Calculated properties

r2SCAN+rVV10 gives CsNdS2 [R-3m] (remark: 4f levels left out) a calculated electronic band gap of 2.40 eV. HSE06 gives orthorhombic CuGeAsS [Pca2$_1$] a calculated electronic band gap of 1.00 eV. r²SCAN predicts that monoclinic V$_3$W$_6$Mo$_2$ [C2/m] has a calculated electronic band gap of 0.00 eV. HSE06 gives Gd2VO4(AsO4) [I-4m2] a calculated electronic band gap of 5.05 eV. HSE06 gives TmBi2O4Br [P4/mmm] (remark: 4f levels left out) a calculated electronic band gap of 2.37 eV. HSE06 predicts that hexagonal Hg(SH)Br [P6$_3$mc] has a calculated electronic band gap of 2.09 eV. HSE06 gives CuIn31O32 [I4mm] a calculated electronic band gap of 1.36 eV. r²SCAN gives epsilon-TaN [P$\bar{6}$2m] a calculated electronic band gap of 0.00 eV. In the lab, it shows a band gap of 0 eV (ε, hexagonal, a metal, no gap). HSE06+D3 gives rhombohedral ordered Hg$_{0.2}$Zn$_{0.8}$Te [R3m] a calculated electronic band gap of 1.46 eV. PBE0 predicts that monoclinic Zr$_2$SnO$_6$ [C2/m] has a calculated electronic band gap of 5.49 eV. HSE06 gives orthorhombic BaMn$_2$O$_4$ [Pbcm] a calculated electronic band gap of 4.06 eV. r²SCAN predicts that Os3Rh [P-6m2] has a calculated electronic band gap of 0.00 eV.